Calculated properties

compound & symmetry & method & result \\
\hline
monoclinic YCu$_{3}$V$_{4}$O$_{12}$ & C2/m, no. 12 & r2SCAN+U & nearest neighbours (V–O) 1.89 Å; nearest neighbours (Cu–O) 1.95 Å; nearest neighbours (Y–O) 2.53 Å \\
hexagonal Sr$_{4}$Nb$_{2}$O$_{9}$ & P6$_{3}$/m, no. 176 & r2SCAN & nearest neighbours (Nb–O) 1.88 Å; nearest neighbours (Sr–O) 2.46 Å \\